DFT results

At the r2SCAN+rVV10 shifted to the HSE06 gap level, BeSnCl4 (Pmn21) shows a refractive index at long wavelengths of 1.96, an electronic permittivity of 3.82, a refractive index at 589 nm of 2.02, a birefringence at long wavelengths of 0.045, a birefringence at 589 nm of 0.043 and a Abbe number of 19. According to r2SCAN+rVV10, Tl$_{2}$PbHgCl$_{6}$ (R3) has a mean Bader charge (Tl) of 0.78 e, a mean Bader charge (Pb) of 1.33 e, a mean Bader charge (Hg) of 0.97 e and a mean Bader charge (Cl) of -0.64 e. According to r2SCAN, NiRhPtAl (I$\bar{4}$m2) has an energy of formation of -0.63 eV per atom. According to r2SCAN+rVV10 shifted to the HSE06 gap, RbCaPuCl$_{6}$ (P$\bar{3}$1c) has a refractive index at 589 nm (across c) of 1.61 and a refractive index at 589 nm (along c) of 1.59. According to r2SCAN shifted to the HSE06 gap, NaNS$_{2}$O$_{4}$F$_{2}$ (P2$_{1}$/c) has an onset of direct absorption at 1 per μm of 8.39 eV, a calculated onset above band gap of 0.74 eV, an onset of direct absorption at 10 per μm of 8.44 eV, a direct absorption at 589 nm of 0.00 per μm and an efficiency of an ideal solar cell 0.5 μm thick by direct absorption of 0.0 %. According to r2SCAN, Ni$_{2}$Cu$_{3}$Ga (Cmcm) has a mean Bader basin volume (Ni) of 11.6 Å³, a mean Bader basin volume (Cu) of 11.2 Å³ and a mean Bader basin volume (Ga) of 11.8 Å³. At the r2SCAN level, CaNiRhP$_{2}$ (I4/mmm) shows an absorption of a small sphere in water (400 to 700 nm) of 18 μm²/μm³ and an absorption of a small sphere in water (700 to 1350 nm) of 5.3 μm²/μm³. At the r2SCAN+rVV10 level, Pu$_{2}$NiSb$_{4}$ (P$\bar{4}$m2) shows a band centre from the Fermi level (filled shells, Sb 5s) of -9.17 eV, an electrons per atom (filled shells, Sb 5p) of 3.3 and a band centre from the Fermi level (filled shells, Sb 5p) of -2.62 eV.